Computed values

| Formula | Symmetry | System | Method | Remark | Result |
|---|---|---|---|---|---|
| CH<sub>3</sub>CH(CH<sub>3</sub>)OH* → CH<sub>3</sub>C(CH<sub>3</sub>)OH* + H* on Pt(111) | - | - | r²SCAN+rVV10//rev-vdW-DF2 | not checked against measurements | reaction energy with each species adsorbed separately -0.39 eV |
| Al<sub>7</sub>BN<sub>8</sub> | Cm, monoclinic | Au<sub>B</sub> center, ordered alloy | DD-RSH-CAM | spin-orbit coupling matters here, and is left out; less sure for a partly filled d or f shell; a lower state may be missing | (+2/+1) charge transition level above the VBM 0.33 eV; (+2/+1) charge transition level below the CBM 5.57 eV; (+1/0) charge transition level above the VBM 1.27 eV; (+1/0) charge transition level below the CBM 4.63 eV; (0/-1) charge transition level above the VBM 1.94 eV; (0/-1) charge transition level below the CBM 3.95 eV |
| monoclinic HfO2 | P21/c | In on Hf's site next to Lu on Hf's site, charge -1, spin 1/2, about C1 symmetry, nucleus: Lu with 7 O at 2.15 to 2.30 Å, part of the defect, 2.23 Å from the atom with the most spin | PBEsol on HSE06 geometries | this charge is never the stable one | atomic spin population (Voronoi partitioning) 0.011 electrons |
| cubic boron nitride | - | Au<sub>i</sub> center | G0W0 from r²SCAN + r²SCAN relaxation energies | a lower state may be missing; not converged with the cell's size; spin-orbit coupling matters here, and is left out; less sure for a partly filled d or f shell; the host's gap may be too narrow; the guest may have taken a host atom's site; not checked against measurements | (+1/-1) charge transition level above the VBM 3.35 eV |
| reaction 2 Ni(CH2CHCH2)Cp(g) + 2 SiH3Cl(g) → Ni2Si(s) + 2 CpH(g) + 2 CH3CHCH2(g) + SiCl2(g) + H2(g) | - | - | r²SCAN+rVV10//rev-vdW-DF2 | this method missed its lab check, putting depositions too far uphill | E<sub>elec</sub>(products) − E<sub>elec</sub>(reactants) -2.08 eV; free energy of reaction, ΔG<sub>r</sub>, at 200 °C and a partial pressure of 1 bar for each gas -3.39 eV; free energy of reaction, ΔG<sub>r</sub>, at 300 °C and a partial pressure of 1 bar for each gas -3.70 eV; free energy of reaction, ΔG<sub>r</sub>, at 400 °C and a partial pressure of 1 bar for each gas -4.00 eV |
| a-Ga-Zn-O (cation ratio Ga:Zn = 1:2) | - | O atom (bonded to 1 Ga and 3 Zn; 2.89 Å from the defect) at interstitial H (charge -1; as a hydroxyl; nearest metals Ga at 2.4 Å, Ga at 2.6 Å, Zn at 2.6 Å, Zn at 2.8 Å and Zn at 3.0 Å) | r2SCAN | not checked against measurements; a learned potential made the glass; metals trap two of the electrons, and in HSE06 such forms are almost never as stable as charge +1; without the cell's charged background, about 0.2 eV higher per unit of positive charge; with the core hole its sign may differ | initial-state chemical shift of the O 1s binding energy from its mean in the defect-free film 0.47 eV; initial-state contribution to the O 1s binding energy shift, referenced to the same atom with no defect present 0.19 eV |
| AlN (000-1) surface, 2×2, Al adatoms, otherwise adsorbate-free | - | reaction InCH3(g) → InCH3* (adsorption of a growth species), 1.00 nm² surface cell | HSE06-D3(BJ)//r²SCAN+rVV10 | not checked against measurements; the molecule splits as it adsorbs | adsorption energy E<sub>ads</sub> (negative if bound) -4.05 eV |
| silicon carbide (SiC) | F-43m, cubic | shear plane (001), shear direction [100], remaining stresses zero | r2SCAN | past the peak, where the crystal may have given way | shear stress based on instantaneous area at a shear strain γ of 36.8% 32.9 GPa |